Calculated properties

optB88-vdW on rev-vdW-DF2 geometries run on α-cristobalite SiO2(101) surface with 4.9 single silanol groups per nm², ordered monolayer of the silanetriol C4H12O3Si (O-H* + R-Si(OH)3 → O-Si(OH)2R* + H2O, R = butyl) (remark: not checked against measurements; the silanes aren't cross-linked; a small difference, which magnifies errors) finished: differential reaction energy per molecule from 2.45 to 4.90 molecules/nm² (negative = favorable) = -1.1 eV